Simulation summary

At the LAK ΔSCF on r2SCAN geometries level, a Ga atom (neighbours O at 1.80, 1.88 and 1.89 Å; H at 1.61 Å; nearest metal Zn at 2.88 Å; 1.61 Å from the defect) at an O vacancy holding one H (charge +1; as H on metal; the missing O was bonded to 1 In and 2 Ga; nearest metals Ga at 1.8 Å, Ga at 2.0 Å, In at 2.5 Å, In at 3.2 Å and Zn at 3.2 Å) in a-InGaZnO4 model prepared by cooling at 270 K/ps (remark: not checked against measurements; a learned potential made the glass; includes a lasting rearrangement of the glass; without the cell's charged background, about 0.2 eV higher per unit of positive charge) shows an EB(Ga 2p) − ⟨EB(Ga 2p, defect-free film)⟩ of 0.70 eV. At the r2SCAN ΔSCF level, a Ga atom (neighbours O at 1.84, 1.85, 1.85 and 1.90 Å; nearest metal Ga at 2.82 Å; 2.01 Å from the defect) at an O vacancy (charge +2; the missing O was bonded to 3 Ga; nearest metals Ga at 2.0 Å, Ga at 2.1 Å, Ga at 2.7 Å, Ga at 3.0 Å and Ga at 3.0 Å) in amorphous Ga2O3 (a-Ga2O3) (remark: not checked against measurements; a learned potential made the glass; without the cell's charged background, about 0.2 eV higher per unit of positive charge) shows an EB(Ga 2p) − ⟨EB(Ga 2p, defect-free film)⟩ of 0.18 eV.